First-principles data

At the DFT-r2SCAN level, Sc2Ir2O7 (scandium iridium oxide) [Fd-3m] shows an Ir quadrupolar coupling magnitude of 128 MHz and a position of the highest-frequency peak in the iridium NQR spectrum of 64.2 MHz.
At the r²SCAN+rVV10 level, Ba3NiAu [C2/m] shows an Au quadrupolar coupling magnitude of 107 MHz and a position of the highest-frequency peak in the gold NQR spectrum of 53.8 MHz.